Computed values

DFT (PBEsol) gives Zn3BeN2O [P4/mmm] an elastic tensor component C33 of 267.0 GPa, an elastic tensor component C44 of 30.69 GPa, a Poisson's ratio νH in the Hill approximation of 0.368, a speed of sound (longitudinal, polycrystalline) of 5.994 km/s, a transverse sound velocity vt of the polycrystalline aggregate of 2.742 km/s and a θD from elastic constants of 426.7 K.
MACE-MPA-0+D3(BJ) (machine-learned potential) gives ZrHfO4 [I41/a, no. 88] a ΔHf of -3.7 eV per atom.
DFT (PBEsol) gives GeSi7 [P-4m2] a lowest q = 0 optical phonon frequency ν_opt (minus sign if imaginary) of 101.3 1/cm.
r2SCAN meta-GGA gives NbFeBa2O6 [Fm-3m, no. 225] (remark: doubtful) an effective mass of electrons of 0.72 m₀.
rev-vdW-DF2 predicts that SnSe2 [R-3m, no. 166] (uniaxial strain ε = +1% along [11-20]) has a density of electronic states g(E) within roughly 0.2 eV on either side of the Fermi level of 0.202 states/eV per atom, an average Fermi velocity of 2.414 10⁵ m/s, a strain energy of 0.682 meV/atom and a uniaxial stress (tension positive) of 0.782 GPa.
r2SCAN meta-GGA gives In2CuAu2Ag [P3m1, no. 156] a ΔHf of 0.0 eV per atom.
r2SCAN meta-GGA predicts that MnCr4AgSe8 [F-43m, no. 216] has a density of electronic states g(E) within roughly 0.4 eV on either side of the Fermi level of 0.254 states/eV per atom, an electron spin polarization in an energy window around EF of 68.75 % and a largest local magnetic moment (spin contribution) of 4.261 μB.
rev-vdW-DF2 gives HgN6 [P21/c] (-0.75% biaxial strain in the (100) plane) a unit-cell edge length a of 3.852 Å, a lattice parameter b of 16.37 Å, a c-axis length of 7.886 Å, a crystallographic density Dx of 4.042 g/cm³, a mean nearest-neighbor separation of 1.307 Å and a min. N–1NN distance of 1.153 Å.
HSE06 hybrid DFT predicts that PtTi2Hf [Ama2, no. 40] has a theoretical band gap of 0.0 eV.
DFT-LDA predicts that AlNaAsH [P63mc, no. 186] has a lowest q = 0 optical phonon frequency ν_opt (minus sign if imaginary) of 62.79 1/cm.
DFT (PBEsol) gives Mg2Pb2SSe3 [P4mm, no. 99] a cell volume per atom of 24 A^3/atom.
r2SCAN meta-GGA predicts that GeSn3TeSe3 [Immm] has a ΔHf of -0.3 eV per atom.